First-principles data

A calcium–vacancy defect pair (CaZr–VO) in monoclinic ZrO2 (charge 0, on the O site with 3 Zr at 2.05 to 2.16 Å, atom: Zr with 6 O at 2.03 to 2.16 Å, 2.3 Å from the defect) was studied in PBEsol ΔSCF on r2SCAN geometries (remark: such values missed their lab check, which had only other elements), where its core-level Zr 3d binding-energy shift (relative to the perfect crystal) equals 0.19 eV.
Within r2SCAN ΔSCF on HSE06 geometries, a Zr atom (bonded to 7 O at 1.96 to 2.46 Å; 2.7 Å from the defect's centre; 0.9 Å into the amorphous ZrO2 from the interface) at an O vacancy (charge +2; 2.8 Å into the amorphous ZrO2 from the interface) in a stack of a-ZrO2/a-SiO2 stack (remark: atoms' shifts narrowly missed their lab check; one small model of the interface; includes a wider rearrangement of the stack; atoms move off their sites) is found to have a core-level Zr 3d binding-energy shift (relative to the same atom without the defect) of 0.80 eV.
Within r2SCAN ΔSCF on HSE06 geometries, a Zr atom (bonded to 6 O at 2.03 to 2.49 Å and 1 N at 2.06 Å; bonded to the added N; 1.4 Å into the orthorhombic Hf0.5Zr0.5O2 from the interface) at an O vacancy with added N (charge -1; 0.3 Å into the orthorhombic Hf0.5Zr0.5O2 from the interface) in a stack of orthorhombic Hf0.5Zr0.5O2(100) film on an amorphous SiO2 substrate (remark: atoms' shifts narrowly missed their lab check; one small model of the interface; the alloy is an ordered stand-in) is found to have a core-level Zr 3d binding-energy shift (relative to the mean line inside the orthorhombic Hf0.5Zr0.5O2 without the defect) of -0.56 eV.